DFT results

## 4H-SiC [P6$_3$mc], C-site F, 4H polytype, hexagonal (h) C site, neutral, 1 unpaired electron, F relaxed off the site, 1e20 defects/cm³
r²SCAN + T-matrix and Boltzmann transport results
remark: this method missed its lab check; leaves out scattering by the defect's spin or reorientation; rough, as a distortion around the defect is nearly unstable
average phonon-defect scattering rate at 2 THz due to force-constant changes only: 0.87 ns⁻¹
average phonon-defect scattering rate at 3 THz due to force-constant changes only: 6.7 ns⁻¹
average phonon-defect scattering rate at 4 THz due to force-constant changes only: 63 ns⁻¹
average phonon-defect scattering rate at 6 THz due to force-constant changes only: 190 ns⁻¹
average phonon-defect scattering rate at 8 THz due to force-constant changes only: 160 ns⁻¹
average phonon-defect scattering rate at 12 THz due to force-constant changes only: 100 ns⁻¹

## m-ZrO$_2$, H interstitial, charge state +1, free-carrier scattering neglected, defect concentration 1 × 10²⁰ cm⁻³
PBEsol (partly with r²SCAN force constants) + T-matrix and Boltzmann transport results
remark: the same calculation in r2SCAN missed its lab check on dopants that give free carriers; the defect's scattering is probably a little low; the host's anharmonic force constants fit less well than usual
average phonon-defect scattering rate at 1.5 THz due to force-constant changes only: 0.36 ns⁻¹
average phonon-defect scattering rate at 2 THz due to force-constant changes only: 1.0 ns⁻¹
average phonon-defect scattering rate at 3 THz due to force-constant changes only: 6.8 ns⁻¹
average phonon-defect scattering rate at 4 THz due to force-constant changes only: 24 ns⁻¹
average phonon-defect scattering rate at 6 THz due to force-constant changes only: 45 ns⁻¹
average phonon-defect scattering rate at 8 THz due to force-constant changes only: 57 ns⁻¹

## beta-Ga$_2$O$_3$ [C2/m], Ga-site Fe, octahedral Ga site, neutral charge state with 5 unpaired electrons, defect concentration 1×10²⁰ cm⁻³
PBEsol (partly with r²SCAN force constants) + T-matrix and Boltzmann transport results
remark: the same calculation in r2SCAN missed its lab check; leaves out scattering by the defect's spin or reorientation; the change in the bonds probably reaches beyond the atoms calculated
average phonon-defect scattering rate at 1.5 THz due to force-constant changes only: 0.084 ns⁻¹
average phonon-defect scattering rate at 2 THz due to force-constant changes only: 0.32 ns⁻¹
average phonon-defect scattering rate at 3 THz due to force-constant changes only: 3.2 ns⁻¹
average phonon-defect scattering rate at 4 THz due to force-constant changes only: 10 ns⁻¹
average phonon-defect scattering rate at 6 THz due to force-constant changes only: 5.9 ns⁻¹

## rutile SnO$_2$, Sn-site Ca, charge state -2, free-carrier scattering neglected, defect concentration 1 × 10²⁰ cm⁻³
PBEsol (partly with r²SCAN force constants) + T-matrix and Boltzmann transport results
remark: the same calculation in r2SCAN missed its lab check on dopants that give free carriers; the defect's scattering is probably a little low
average phonon-defect scattering rate at 1.5 THz due to force-constant changes only: 0.96 ns⁻¹
average phonon-defect scattering rate at 2 THz due to force-constant changes only: 11 ns⁻¹
average phonon-defect scattering rate at 3 THz due to force-constant changes only: 60 ns⁻¹
average phonon-defect scattering rate at 4 THz due to force-constant changes only: 61 ns⁻¹
average phonon-defect scattering rate at 6 THz due to force-constant changes only: 110 ns⁻¹
average phonon-defect scattering rate at 8 THz due to force-constant changes only: 74 ns⁻¹

## C [Fd-3m], interstitial H, charge -1, no free-carrier scattering, 1e20 defects/cm³
r²SCAN + T-matrix and Boltzmann transport results
remark: this method missed its lab check on dopants that give free carriers
average phonon-defect scattering rate at 4 THz due to force-constant changes only: 0.15 ns⁻¹
average phonon-defect scattering rate at 6 THz due to force-constant changes only: 0.81 ns⁻¹
average phonon-defect scattering rate at 8 THz due to force-constant changes only: 2.9 ns⁻¹
average phonon-defect scattering rate at 12 THz due to force-constant changes only: 23 ns⁻¹
average phonon-defect scattering rate at 16 THz due to force-constant changes only: 80 ns⁻¹
average phonon-defect scattering rate at 24 THz due to force-constant changes only: 55 ns⁻¹

## wurtzite AlN [P63mc], V on Al's site, neutral, 2 unpaired electrons, 1e20 defects/cm³
PBEsol (partly with r²SCAN force constants) + T-matrix and Boltzmann transport results
remark: the same calculation in r2SCAN missed its lab check; leaves out scattering by the defect's spin or reorientation
average phonon-defect scattering rate at 2 THz due to force-constant changes only: 0.31 ns⁻¹
average phonon-defect scattering rate at 3 THz due to force-constant changes only: 1.9 ns⁻¹
average phonon-defect scattering rate at 4 THz due to force-constant changes only: 11 ns⁻¹
average phonon-defect scattering rate at 6 THz due to force-constant changes only: 60 ns⁻¹
average phonon-defect scattering rate at 8 THz due to force-constant changes only: 47 ns⁻¹
average phonon-defect scattering rate at 12 THz due to force-constant changes only: 23 ns⁻¹

## α-GaN, Ga-site P, charge state +2, free-carrier scattering neglected, defect concentration 1 × 10²⁰ cm⁻³
PBEsol (partly with r²SCAN force constants) + T-matrix and Boltzmann transport results
remark: the same calculation in r2SCAN missed its lab check on dopants that give free carriers; the defect's scattering is probably a little low
average phonon-defect scattering rate at 1 THz due to force-constant changes only: 0.011 ns⁻¹
average phonon-defect scattering rate at 1.5 THz due to force-constant changes only: 0.066 ns⁻¹
average phonon-defect scattering rate at 2 THz due to force-constant changes only: 0.26 ns⁻¹
average phonon-defect scattering rate at 3 THz due to force-constant changes only: 2.3 ns⁻¹
average phonon-defect scattering rate at 4 THz due to force-constant changes only: 16 ns⁻¹
average phonon-defect scattering rate at 6 THz due to force-constant changes only: 58 ns⁻¹

## β-Si$_3$N$_4$, Si-site Zn, charge state -2, free-carrier scattering neglected, defect concentration 1 × 10²⁰ cm⁻³
r²SCAN + T-matrix and Boltzmann transport results
remark: this method missed its lab check on dopants that give free carriers; the defect's scattering is probably a little low; this method makes the pure crystal's conductivity far too high
average phonon-defect scattering rate at 2 THz due to force-constant changes only: 0.63 ns⁻¹
average phonon-defect scattering rate at 3 THz due to force-constant changes only: 9.1 ns⁻¹
average phonon-defect scattering rate at 4 THz due to force-constant changes only: 15 ns⁻¹
average phonon-defect scattering rate at 6 THz due to force-constant changes only: 150 ns⁻¹
average phonon-defect scattering rate at 8 THz due to force-constant changes only: 170 ns⁻¹
average phonon-defect scattering rate at 12 THz due to force-constant changes only: 130 ns⁻¹

## diamond cubic Si [Fd-3m], Se on Si's site, charge +2, no free-carrier scattering, 1e20 defects/cm³
PBEsol (partly with r²SCAN force constants) + T-matrix and Boltzmann transport results
remark: the same calculation in r2SCAN missed its lab check on dopants that give free carriers; from a small supercell, whose images affect the defect strongly
average phonon-defect scattering rate at 1 THz due to force-constant changes only: 0.029 ns⁻¹
average phonon-defect scattering rate at 1.5 THz due to force-constant changes only: 0.16 ns⁻¹
average phonon-defect scattering rate at 2 THz due to force-constant changes only: 0.60 ns⁻¹
average phonon-defect scattering rate at 3 THz due to force-constant changes only: 11 ns⁻¹
average phonon-defect scattering rate at 4 THz due to force-constant changes only: 51 ns⁻¹
average phonon-defect scattering rate at 6 THz due to force-constant changes only: 21 ns⁻¹

## wurtzite ZnO [P6$_3$mc], Zn-site Ca, charge q = 0, n$_{def}$ = 1×10²⁰ cm⁻³
PBEsol (partly with r²SCAN force constants) + T-matrix and Boltzmann transport results
remark: the same calculation in r2SCAN missed its lab check
average phonon-defect scattering rate at 1.5 THz due to force-constant changes only: 5.0 ns⁻¹
average phonon-defect scattering rate at 2 THz due to force-constant changes only: 33 ns⁻¹
average phonon-defect scattering rate at 3 THz due to force-constant changes only: 27 ns⁻¹
average phonon-defect scattering rate at 4 THz due to force-constant changes only: 10 ns⁻¹

## zinc-blende InP [F-43m], B on P's site, charge -2, no free-carrier scattering, 1e20 defects/cm³
r²SCAN + T-matrix and Boltzmann transport results
remark: this method missed its lab check on dopants that give free carriers; the defect's scattering is probably a little low
average phonon-defect scattering rate at 0.5 THz due to force-constant changes only: 0.0047 ns⁻¹
average phonon-defect scattering rate at 1 THz due to force-constant changes only: 0.17 ns⁻¹
average phonon-defect scattering rate at 1.5 THz due to force-constant changes only: 6.6 ns⁻¹
average phonon-defect scattering rate at 2 THz due to force-constant changes only: 41 ns⁻¹
average phonon-defect scattering rate at 3 THz due to force-constant changes only: 32 ns⁻¹

## rhombohedral ZnInGaO$_4$ [R3m], Zn-site As, ordered cell, defect charge +3, defect density 1e20 cm⁻³, scattering by free carriers not included
r²SCAN + T-matrix and Boltzmann transport results
remark: this method missed its lab check on dopants that give free carriers; the defect's scattering is probably a little low; the real, disordered material conducts heat much less well
average phonon-defect scattering rate at 0.5 THz due to force-constant changes only: 0.16 ns⁻¹
average phonon-defect scattering rate at 1 THz due to force-constant changes only: 3.2 ns⁻¹
average phonon-defect scattering rate at 1.5 THz due to force-constant changes only: 27 ns⁻¹
average phonon-defect scattering rate at 2 THz due to force-constant changes only: 140 ns⁻¹
average phonon-defect scattering rate at 3 THz due to force-constant changes only: 88 ns⁻¹
average phonon-defect scattering rate at 4 THz due to force-constant changes only: 120 ns⁻¹